PdAu7 (space group Fm-3m, #225), neutral palladium vacancy, Pd-rich environment, 32 atoms per supercell
functional: PET-MAD-S 1.6 (machine-learned potential)
energy of formation: 1.00 eV